With r2SCAN+rVV10, we obtain for c-CeO2(111) (fluorite, Fm-3m, free-standing slab, 6 cation layers) (1×2 cell, bare, 1 Hf_Ce per 102 Å² cell, dopants in the outermost cation layer) (remark: not checked against measurements) a mean effective coordination number of Hf of 6.0, a mean bond length of Hf of 2.161 Å, a mean Bader charge of Hf of 2.63 e and a mean change in the bond vectors far from the dopants of 0.00 Å.